Relaxed structures from a DFT study of N on Si's site at the C core of the Frank partial of vacancy type in SiC (P63mc)

They can include metastable forms and reference structures, such as a clean host or a free molecule. Learned potentials proposed many of the starting structures, and made any amorphous part.

The defect in the dipole's cell (C360NSi359, net moment 1 μB), relaxed in r2SCAN:
720
Lattice="15.9459 -19.0004 0.0069 16.0182 19.0004 0.1043 0 0 12.3107" pbc="T T T"
C 17.714 -11.622 0.033
C 15.941 -9.071 0.032
C 14.211 -6.496 0.036
Si 5.332 2.998 0.043
C 5.349 4.948 0.033
Si 21.259 -10.863 0.058
C 21.255 -8.98 0.059
Si 19.476 -8.422 0.053
Si 24.803 -8.035 0.068
C 19.488 -6.537 0.068
Si 15.993 -5.93 0.057
Si 21.243 -5.858 0.074
C 16.047 -4.061 0.087
C 21.261 -3.993 0.09
Si 12.589 -3.363 0.064
Si 17.808 -3.435 0.098
C 17.885 -1.562 0.135
C 12.756 -1.538 0.128
Si 11.064 -0.91 0.14
Si 16.146 -0.937 0.137
Si 21.364 -0.91 0.143
C 8.964 2.828 0.136
C 14.283 3.403 0.139
C 19.486 3.424 0.144
Si 10.725 3.73 0.139
Si 21.242 3.992 0.139
Si 16.024 4.054 0.135
C 10.682 5.594 0.11
Si 7.107 5.774 0.081
C 16.004 5.928 0.113
C 21.269 5.852 0.102
Si 12.453 6.369 0.109
Si 17.765 6.573 0.108
C 7.123 7.674 0.07
C 12.467 8.249 0.092
C 17.767 8.466 0.087
Si 10.662 8.686 0.085
Si 15.991 9.079 0.087
C 10.667 10.566 0.066
C 11.045 0.884 0.2
C 16.118 0.928 0.167
Si 14.378 1.542 0.171
Si 19.536 1.554 0.206
C 21.272 0.919 0.292
Si 9.232 0.967 0.271
C 8.052 -3.36 1.34
C 25.255 0.464 1.349
Si 7.996 -5.254 1.429
Si 4.459 -2.238 1.441
C 16.761 -16.742 1.51
C 13.226 -14.038 1.515
Si 15.024 -13.485 1.534
C 9.728 -11.106 1.517
Si 13.285 -10.828 1.54
C 7.949 -8.398 1.493
Si 11.523 -8.164 1.53
C 11.539 -6.287 1.538
C 6.182 -5.672 1.475
Si 9.881 -3.088 1.546
C 2.627 -2.916 1.463
Si 24.232 -1.101 1.539
C 4.316 -0.399 1.452
Si 0.759 0.327 1.474
Si 27.179 0.531 1.49
Si 2.638 2.9 1.53
C 18.602 -14.174 1.558
Si 20.382 -13.467 1.589
C 15.04 -11.567 1.554
C 20.393 -11.55 1.594
Si 18.6 -10.976 1.579
C 18.599 -9.081 1.587
C 13.273 -8.938 1.551
C 23.928 -8.738 1.607
Si 16.832 -8.451 1.577
Si 22.122 -8.294 1.602
C 16.854 -6.564 1.595
C 22.124 -6.428 1.61
Si 18.618 -5.93 1.608
Si 13.355 -5.844 1.575
Si 23.872 -5.705 1.602
C 18.658 -4.059 1.632
C 13.42 -3.995 1.612
C 23.849 -3.886 1.598
Si 15.2 -3.422 1.629
Si 20.406 -3.399 1.636
Si 25.503 -2.974 1.595
C 29.108 -2.934 1.575
C 30.869 -0.304 1.566
C 27.357 2.52 1.574
C 6.295 2.741 1.586
Si 29.178 3.026 1.595
Si 23.87 3.8 1.577
C 8.044 5.279 1.627
C 23.926 5.645 1.588
Si 25.748 5.998 1.605
Si 9.781 6.117 1.644
Si 15.119 6.534 1.649
Si 20.41 6.51 1.638
C 9.802 7.994 1.627
Si 7.984 8.387 1.613
C 15.121 8.421 1.63
C 20.415 8.392 1.618
Si 23.992 8.715 1.605
Si 13.329 8.94 1.628
Si 18.655 9.082 1.622
C 13.322 10.84 1.609
C 18.646 10.982 1.607
Si 11.515 11.301 1.604
Si 22.208 11.415 1.6
Si 16.86 11.636 1.605
C 11.5 13.215 1.592
C 16.844 13.552 1.589
Si 13.221 14.089 1.586
Si 18.642 14.183 1.584
Si 14.969 16.757 1.571
C 15.292 -1.557 1.674
C 20.498 -1.539 1.675
C 10.082 -1.274 1.673
Si 13.564 -0.927 1.687
Si 18.74 -0.934 1.678
C 13.542 0.916 1.713
C 18.693 0.93 1.733
Si 16.954 1.562 1.706
C 11.661 3.302 1.683
Si 8.039 3.393 1.656
C 16.889 3.438 1.677
C 22.085 3.362 1.683
Si 13.395 3.979 1.675
Si 18.635 4.057 1.678
C 13.363 5.833 1.652
C 18.635 5.933 1.65
C 8.904 -0.302 1.758
Si 11.784 1.48 1.754
Si 22.164 1.517 1.87
C 7.678 -0.682 2.428
Si 24.473 1.276 2.834
Si 7.245 -2.594 2.851
C 14.027 -16.69 3.028
Si 15.858 -16.092 3.048
Si 8.854 -7.866 3.03
C 8.85 -5.971 2.999
Si 5.329 -4.933 3.009
C 5.382 -2.971 2.973
C 1.673 -0.312 3.018
Si 3.539 0.306 2.958
N 7.128 0.396 2.988
C 15.903 -14.165 3.073
Si 17.7 -13.539 3.096
Si 12.376 -13.301 3.055
C 17.714 -11.621 3.113
C 12.382 -11.389 3.074
Si 15.939 -10.964 3.098
Si 21.259 -10.861 3.141
Si 10.636 -10.579 3.059
C 15.94 -9.071 3.11
C 21.255 -8.978 3.139
C 10.606 -8.691 3.063
Si 14.185 -8.372 3.096
Si 19.475 -8.421 3.131
Si 24.803 -8.034 3.146
C 14.211 -6.496 3.112
C 19.488 -6.536 3.145
C 24.805 -6.164 3.141
Si 15.993 -5.93 3.134
Si 10.68 -5.602 3.076
Si 26.527 -5.266 3.138
C 10.738 -3.745 3.113
Si 22.998 -3.312 3.136
C 26.496 -3.337 3.132
Si 28.159 -2.333 3.109
C 23.16 -1.416 3.109
C 28.049 -0.27 3.055
Si 29.946 0.356 3.099
C 3.561 2.267 3.061
Si 5.342 3.02 3.129
C 24.69 3.093 3.096
Si 26.536 3.323 3.12
C 5.348 4.964 3.14
C 26.595 5.244 3.142
Si 23.069 6.327 3.138
C 23.073 8.199 3.142
C 10.667 10.567 3.147
C 21.308 10.847 3.141
C 15.977 10.982 3.149
Si 14.178 11.554 3.144
Si 19.545 11.595 3.142
C 14.151 13.494 3.128
C 19.542 13.517 3.125
Si 15.934 14.192 3.124
C 15.902 16.119 3.111
Si 17.73 16.762 3.101
Si 21.243 -5.858 3.151
C 16.047 -4.06 3.163
C 21.261 -3.993 3.167
Si 17.807 -3.434 3.175
Si 12.568 -3.349 3.151
C 17.884 -1.562 3.211
C 12.699 -1.52 3.227
Si 16.145 -0.936 3.212
Si 21.364 -0.91 3.22
C 16.118 0.93 3.24
Si 14.377 1.544 3.24
C 8.953 2.867 3.196
C 14.285 3.404 3.214
C 19.486 3.424 3.221
Si 10.707 3.731 3.213
Si 21.242 3.992 3.217
Si 16.024 4.055 3.211
C 10.681 5.599 3.187
Si 7.108 5.779 3.163
C 16.004 5.929 3.191
C 21.269 5.852 3.18
Si 12.451 6.37 3.188
Si 17.765 6.573 3.185
C 7.123 7.679 3.154
C 12.467 8.25 3.171
C 17.767 8.466 3.165
Si 10.662 8.687 3.165
Si 21.32 8.957 3.152
Si 15.991 9.079 3.166
Si 10.984 -0.879 3.257
C 10.924 0.904 3.288
Si 8.984 0.975 3.327
Si 19.537 1.554 3.282
C 21.273 0.919 3.369
C 25.255 0.464 4.428
Si 7.988 -5.255 4.524
C 8.026 -3.358 4.456
C 2.643 -2.886 4.537
Si 4.477 -2.275 4.517
C 4.437 -0.316 4.526
Si 0.765 0.329 4.546
Si 6.187 0.426 4.453
C 16.762 -16.743 4.588
C 18.602 -14.178 4.637
C 13.225 -14.038 4.593
Si 15.023 -13.485 4.612
C 15.04 -11.567 4.632
C 9.728 -11.106 4.594
Si 13.285 -10.828 4.618
C 13.273 -8.938 4.628
C 7.948 -8.397 4.57
Si 11.523 -8.165 4.607
C 11.54 -6.288 4.615
Si 13.356 -5.844 4.65
C 6.176 -5.676 4.554
Si 24.232 -1.101 4.617
C 30.873 -0.303 4.647
Si 27.179 0.531 4.569
Si 2.639 2.894 4.596
Si 14.972 16.758 4.647
Si 20.379 -13.462 4.676
C 20.391 -11.548 4.681
Si 18.599 -10.975 4.659
C 18.599 -9.08 4.665
C 23.928 -8.738 4.686
Si 16.832 -8.45 4.655
Si 22.122 -8.293 4.681
C 16.854 -6.564 4.671
C 22.124 -6.428 4.688
Si 18.619 -5.93 4.686
Si 23.872 -5.705 4.681
C 18.658 -4.059 4.708
C 13.421 -3.995 4.684
C 23.85 -3.885 4.676
Si 15.2 -3.421 4.704
Si 20.406 -3.399 4.713
Si 9.843 -3.05 4.652
Si 25.503 -2.973 4.673
C 29.11 -2.933 4.654
C 15.293 -1.556 4.745
C 6.273 2.391 4.672
C 27.356 2.52 4.652
Si 29.177 3.027 4.672
Si 8.01 3.321 4.719
Si 23.87 3.8 4.654
Si 13.398 3.981 4.748
C 8.018 5.231 4.711
C 23.926 5.645 4.666
C 13.365 5.834 4.729
C 18.635 5.933 4.728
Si 25.748 5.999 4.682
Si 9.771 6.099 4.72
Si 15.12 6.535 4.726
Si 20.41 6.51 4.716
C 9.796 7.984 4.705
Si 7.982 8.386 4.693
C 15.122 8.421 4.708
C 20.416 8.393 4.696
Si 23.991 8.716 4.681
Si 13.329 8.941 4.705
Si 18.655 9.082 4.699
C 13.322 10.841 4.687
C 18.646 10.981 4.684
Si 11.515 11.301 4.683
Si 22.206 11.413 4.677
Si 16.863 11.639 4.682
C 11.5 13.216 4.671
C 16.85 13.562 4.666
Si 13.222 14.09 4.664
Si 18.651 14.188 4.66
C 20.499 -1.539 4.752
C 9.952 -1.216 4.831
Si 13.566 -0.923 4.754
Si 18.741 -0.934 4.754
C 13.542 0.92 4.774
C 18.693 0.93 4.808
Si 11.784 1.487 4.786
Si 16.955 1.563 4.779
C 11.664 3.308 4.753
C 16.889 3.439 4.753
C 22.085 3.362 4.761
Si 18.635 4.058 4.755
Si 22.163 1.518 4.948
C 8.751 -0.148 5.084
C 7.316 -0.605 5.539
Si 7.193 -2.524 5.943
Si 24.472 1.276 5.911
C 14.028 -16.689 6.106
Si 15.857 -16.091 6.126
Si 12.375 -13.301 6.133
Si 10.636 -10.58 6.136
C 10.607 -8.693 6.14
Si 8.855 -7.87 6.107
C 8.855 -5.98 6.076
Si 10.683 -5.603 6.149
Si 5.325 -4.944 6.089
C 5.359 -2.992 6.06
C 1.699 -0.313 6.088
C 28.05 -0.27 6.133
Si 3.527 0.329 6.076
C 3.556 2.264 6.145
C 15.902 -14.166 6.151
Si 17.698 -13.542 6.173
C 17.712 -11.624 6.191
C 12.381 -11.389 6.152
Si 15.939 -10.965 6.176
Si 21.26 -10.863 6.221
C 15.941 -9.072 6.187
C 21.257 -8.98 6.218
Si 14.185 -8.372 6.173
Si 19.477 -8.423 6.209
Si 24.803 -8.035 6.224
C 14.212 -6.496 6.188
C 19.489 -6.538 6.223
C 24.806 -6.165 6.219
Si 15.994 -5.931 6.21
Si 21.243 -5.858 6.229
Si 26.527 -5.265 6.216
C 16.049 -4.061 6.238
C 21.261 -3.993 6.245
C 10.745 -3.743 6.181
Si 12.578 -3.355 6.224
Si 22.998 -3.311 6.213
C 26.497 -3.337 6.21
Si 28.16 -2.332 6.187
C 23.16 -1.416 6.186
Si 29.948 0.357 6.176
Si 5.351 2.984 6.184
C 24.689 3.093 6.174
Si 26.535 3.323 6.198
C 5.357 4.921 6.209
C 26.594 5.244 6.219
Si 7.106 5.763 6.24
Si 23.068 6.327 6.215
C 7.123 7.667 6.232
C 23.073 8.199 6.219
C 12.467 8.251 6.248
C 17.768 8.467 6.243
Si 10.66 8.683 6.241
Si 21.32 8.957 6.231
Si 15.991 9.081 6.243
C 10.666 10.564 6.224
C 21.307 10.847 6.219
C 15.978 10.985 6.225
Si 14.179 11.555 6.222
Si 19.543 11.593 6.22
C 14.154 13.496 6.206
C 19.539 13.514 6.203
Si 15.937 14.194 6.203
C 15.909 16.123 6.188
Si 17.736 16.76 6.184
Si 17.809 -3.435 6.251
C 17.886 -1.562 6.286
C 12.724 -1.528 6.294
Si 11.021 -0.893 6.319
Si 16.148 -0.936 6.284
Si 21.364 -0.909 6.297
C 16.12 0.929 6.312
Si 14.38 1.545 6.308
C 8.974 2.858 6.277
C 14.285 3.405 6.29
C 19.486 3.424 6.298
Si 10.729 3.742 6.286
Si 21.242 3.992 6.294
Si 16.025 4.056 6.288
C 10.682 5.6 6.264
C 16.005 5.929 6.268
C 21.269 5.852 6.257
Si 12.454 6.372 6.264
Si 17.766 6.574 6.263
C 11.059 0.899 6.371
C 21.272 0.919 6.446
Si 19.536 1.554 6.359
Si 9.263 1.025 6.454
C 8.04 -3.367 7.517
Si 6.28 0.317 7.492
C 25.253 0.465 7.505
C 7.948 -8.4 7.647
C 6.181 -5.676 7.632
Si 7.996 -5.256 7.594
C 2.641 -2.889 7.621
Si 4.475 -2.297 7.603
C 4.48 -0.336 7.603
Si 0.774 0.331 7.628
Si 27.177 0.531 7.645
C 16.764 -16.744 7.666
C 18.603 -14.182 7.715
C 13.224 -14.038 7.67
Si 15.021 -13.485 7.689
Si 20.387 -13.486 7.746
C 15.039 -11.568 7.709
C 9.728 -11.107 7.672
Si 18.601 -10.981 7.735
Si 13.284 -10.828 7.695
C 18.602 -9.085 7.742
C 13.274 -8.939 7.705
Si 16.834 -8.453 7.732
Si 11.524 -8.166 7.684
C 16.855 -6.565 7.748
C 11.543 -6.288 7.689
Si 13.359 -5.847 7.726
Si 9.86 -3.065 7.717
C 29.113 -2.931 7.731
Si 24.231 -1.101 7.694
C 30.883 -0.302 7.721
C 6.32 2.326 7.709
C 27.356 2.521 7.729
Si 2.635 2.896 7.68
Si 29.176 3.027 7.75
Si 23.869 3.8 7.732
C 23.926 5.644 7.744
C 11.501 13.215 7.748
C 16.851 13.562 7.746
Si 13.224 14.09 7.742
Si 18.651 14.183 7.741
Si 14.975 16.759 7.726
C 20.395 -11.565 7.755
C 23.928 -8.742 7.764
Si 22.124 -8.294 7.759
C 22.125 -6.428 7.766
Si 18.619 -5.931 7.763
Si 23.872 -5.704 7.758
C 18.659 -4.06 7.785
C 13.427 -3.998 7.759
C 23.849 -3.885 7.753
Si 15.206 -3.424 7.779
Si 20.406 -3.399 7.79
Si 25.502 -2.973 7.75
C 15.305 -1.559 7.82
C 20.5 -1.539 7.829
Si 13.582 -0.926 7.829
Si 18.742 -0.934 7.83
Si 8.025 3.311 7.797
C 11.671 3.312 7.834
C 16.889 3.438 7.83
C 22.084 3.361 7.838
Si 13.406 3.987 7.828
Si 18.635 4.057 7.832
C 8.02 5.217 7.787
C 13.367 5.837 7.807
C 18.635 5.933 7.805
Si 25.747 5.998 7.76
Si 9.772 6.096 7.798
Si 15.122 6.536 7.804
Si 20.41 6.51 7.794
C 9.796 7.979 7.783
Si 7.982 8.381 7.77
C 15.123 8.423 7.785
C 20.416 8.392 7.774
Si 23.991 8.714 7.759
Si 13.329 8.941 7.783
Si 18.655 9.082 7.778
C 13.322 10.841 7.764
C 18.647 10.982 7.763
Si 11.515 11.3 7.76
Si 22.208 11.412 7.756
Si 16.863 11.639 7.761
C 10.037 -1.233 7.886
C 13.58 0.917 7.86
C 18.693 0.93 7.885
Si 11.847 1.499 7.885
Si 16.955 1.562 7.856
Si 22.162 1.517 8.026
C 8.839 -0.217 8.057
C 7.515 -0.707 8.406
Si 7.241 -2.548 9.019
Si 24.472 1.276 8.99
C 8.86 -5.986 9.149
C 5.382 -2.974 9.139
C 14.027 -16.689 9.182
Si 15.856 -16.091 9.204
C 15.901 -14.166 9.227
Si 17.697 -13.543 9.25
Si 12.375 -13.301 9.211
C 12.382 -11.39 9.23
Si 10.636 -10.582 9.213
C 10.609 -8.696 9.217
Si 14.186 -8.374 9.25
Si 8.858 -7.874 9.183
Si 10.688 -5.606 9.224
Si 5.335 -4.939 9.169
C 1.709 -0.313 9.162
C 28.049 -0.27 9.207
Si 3.543 0.329 9.171
C 3.563 2.256 9.218
C 17.711 -11.625 9.267
Si 15.939 -10.966 9.253
Si 21.262 -10.866 9.293
C 15.942 -9.072 9.265
C 21.258 -8.982 9.293
Si 19.477 -8.424 9.286
Si 24.803 -8.035 9.301
C 14.213 -6.498 9.265
C 19.489 -6.538 9.301
C 24.806 -6.165 9.296
Si 15.996 -5.932 9.288
Si 21.243 -5.858 9.307
Si 26.527 -5.265 9.293
C 16.051 -4.062 9.315
C 21.26 -3.993 9.323
C 10.755 -3.748 9.255
Si 12.587 -3.361 9.299
Si 17.81 -3.435 9.328
Si 22.997 -3.311 9.291
C 26.496 -3.337 9.286
Si 28.16 -2.332 9.264
C 23.159 -1.416 9.265
Si 29.946 0.357 9.251
Si 5.363 2.934 9.254
C 24.689 3.093 9.251
Si 26.535 3.323 9.276
C 5.368 4.89 9.276
C 26.594 5.244 9.297
C 10.68 5.596 9.343
Si 7.109 5.751 9.317
C 16.006 5.929 9.346
C 21.269 5.851 9.335
Si 23.068 6.326 9.293
Si 12.454 6.371 9.343
Si 17.767 6.574 9.341
C 7.124 7.658 9.309
C 12.467 8.25 9.325
C 23.073 8.199 9.297
C 17.768 8.466 9.321
Si 10.66 8.681 9.319
Si 21.321 8.956 9.309
Si 15.992 9.081 9.321
C 10.666 10.563 9.301
C 21.309 10.846 9.297
C 15.978 10.985 9.303
Si 14.179 11.555 9.3
Si 19.546 11.595 9.298
C 14.154 13.496 9.283
C 19.545 13.52 9.282
Si 15.937 14.194 9.282
C 15.908 16.123 9.267
Si 17.735 16.76 9.268
C 17.891 -1.563 9.364
C 12.749 -1.534 9.369
Si 11.055 -0.901 9.395
Si 16.155 -0.937 9.363
Si 21.363 -0.91 9.376
C 11.064 0.896 9.431
C 16.129 0.928 9.395
Si 14.395 1.545 9.396
Si 19.534 1.553 9.438
C 8.964 2.838 9.357
C 14.288 3.405 9.37
C 19.485 3.423 9.376
Si 10.729 3.738 9.367
Si 21.241 3.991 9.372
Si 16.027 4.056 9.367
C 21.27 0.919 9.525
Si 9.261 1.004 9.528
C 8.06 -3.395 10.582
C 25.254 0.464 10.582
C 16.762 -16.743 10.739
C 13.225 -14.038 10.748
C 9.728 -11.107 10.75
C 7.95 -8.4 10.725
C 6.185 -5.678 10.71
Si 8.004 -5.272 10.669
C 2.641 -2.887 10.7
Si 4.475 -2.29 10.69
C 4.425 -0.331 10.722
Si 0.761 0.33 10.704
Si 27.179 0.531 10.723
C 18.602 -14.182 10.787
Si 15.023 -13.485 10.767
Si 20.382 -13.478 10.809
C 15.04 -11.568 10.787
C 20.392 -11.559 10.82
Si 18.6 -10.979 10.809
Si 13.285 -10.829 10.773
C 18.601 -9.083 10.82
C 13.275 -8.94 10.783
C 23.929 -8.74 10.839
Si 16.833 -8.452 10.81
Si 22.123 -8.294 10.835
Si 11.525 -8.169 10.76
C 16.854 -6.564 10.827
C 22.125 -6.428 10.843
C 11.545 -6.294 10.765
Si 18.618 -5.931 10.841
Si 13.36 -5.849 10.804
Si 23.872 -5.705 10.835
C 13.431 -4.002 10.836
C 23.849 -3.885 10.831
Si 9.87 -3.065 10.786
Si 25.502 -2.973 10.827
C 29.11 -2.933 10.807
Si 24.231 -1.101 10.772
C 30.872 -0.303 10.79
C 6.294 2.338 10.828
C 27.356 2.52 10.807
Si 2.637 2.893 10.765
Si 29.177 3.026 10.828
Si 23.87 3.8 10.81
C 23.926 5.645 10.822
Si 25.748 5.998 10.838
Si 7.982 8.383 10.845
Si 23.992 8.714 10.837
C 13.322 10.84 10.841
C 18.647 10.982 10.84
Si 11.515 11.301 10.837
Si 22.208 11.412 10.833
Si 16.864 11.639 10.839
C 11.5 13.215 10.825
C 16.851 13.562 10.823
Si 13.222 14.09 10.819
Si 18.651 14.186 10.821
Si 14.971 16.758 10.804
C 18.657 -4.059 10.864
Si 15.208 -3.425 10.858
Si 20.405 -3.399 10.869
C 15.313 -1.56 10.898
C 20.498 -1.54 10.908
C 10.04 -1.228 10.934
Si 13.594 -0.93 10.907
Si 18.74 -0.934 10.911
C 13.573 0.915 10.938
Si 16.955 1.562 10.94
Si 8.025 3.3 10.897
C 11.669 3.306 10.913
C 16.888 3.438 10.91
C 22.084 3.361 10.916
Si 13.404 3.983 10.907
Si 18.635 4.057 10.911
C 8.02 5.21 10.867
C 13.366 5.834 10.884
C 18.635 5.933 10.884
Si 9.773 6.094 10.879
Si 15.121 6.535 10.881
Si 20.41 6.51 10.872
C 9.796 7.979 10.862
C 15.122 8.421 10.862
C 20.416 8.392 10.852
Si 13.329 8.94 10.86
Si 18.655 9.082 10.856
Si 6.114 0.416 10.982
C 18.693 0.929 10.967
Si 11.834 1.491 10.969
C 8.842 -0.161 11.064
Si 22.162 1.517 11.103
C 7.474 -0.707 11.303
Si 7.228 -2.536 12.029
Si 24.473 1.276 12.067
C 8.861 -5.987 12.23
Si 5.333 -4.932 12.244
C 5.381 -2.978 12.207
C 1.657 -0.312 12.231
C 14.028 -16.69 12.26
Si 15.859 -16.092 12.282
C 15.904 -14.165 12.305
Si 17.7 -13.541 12.327
Si 12.376 -13.301 12.288
C 12.382 -11.39 12.307
Si 15.94 -10.965 12.331
Si 10.637 -10.581 12.292
C 10.61 -8.694 12.295
Si 14.185 -8.372 12.329
Si 8.858 -7.874 12.263
Si 10.689 -5.612 12.298
C 10.759 -3.758 12.324
Si 28.159 -2.333 12.342
C 23.16 -1.416 12.342
C 28.05 -0.27 12.285
Si 3.506 0.304 12.31
Si 29.947 0.356 12.329
C 3.55 2.265 12.303
C 24.689 3.093 12.329
C 15.9 16.118 12.344
C 24.805 -6.165 12.373
Si 26.527 -5.266 12.37
Si 22.998 -3.312 12.368
C 26.496 -3.337 12.364
Si 26.536 3.323 12.353
C 26.595 5.244 12.375
Si 23.069 6.327 12.371
C 23.074 8.199 12.375
Si 21.321 8.957 12.386
C 21.309 10.847 12.375
C 15.977 10.982 12.38
Si 14.178 11.553 12.377
Si 19.546 11.596 12.375
C 14.151 13.494 12.36
C 19.544 13.517 12.359
Si 15.933 14.191 12.36
Si 17.727 16.761 12.351
